clean Si(001)-2×1, strained by +3.0% in its plane, reaction SiH2Cl2(g) → SiHCl2* + H* (dissociative adsorption) at the two atoms of one dimer (bare Si and bare Si), 2.51 nm² cell / transition-state theory on rev-vdW-DF2//r²SCAN+rVV10 (remark: r2SCAN+rVV10 missed its lab check on barriers) / base-10 logarithm of the rate constant (s⁻¹) at 800 °C, with the adsorbed state as the initial state: 10.5 / base-10 logarithm of the rate constant (s⁻¹) at 1000 °C, with the adsorbed state as the initial state: 10.7
amorphous SiO2 with 4.1 × 10¹⁴ OH groups/cm², reaction O-H* + SiH2I2 → O-SiHI2* + H2 (first ligand exchange), 1.45 nm² cell / transition-state theory on HSE06-D3(BJ)//r²SCAN+rVV10 (remark: r2SCAN+rVV10 missed its lab check on barriers; a lower path may exist; one patch of a glass that a learned potential made) / log_10 k(400 °C) for barrier crossing by the adsorbed reactant (k in s⁻¹): 1.5